Simulation summary

amorphous HfO<sub>2</sub> film with TaN(001) top and bottom electrodes and 4.8 × 10¹⁴ cm⁻² of extra oxygen, interstitial O (3.2 Å into the electrode from the electrode's outer plane; nearest its centre are O at 0.0 Å, Ta at 2.0 Å and Ta at 2.0 Å) in a stack | PBEsol on r2SCAN geometries (remark: atoms' shifts narrowly missed their lab check; one small model of the interface; the stack has a lower, rebuilt form; includes a wider rearrangement of the stack) | defect-induced initial-state Ta 4f core-level shift for one atom 3.6 Å from the defect center: -0.02 eV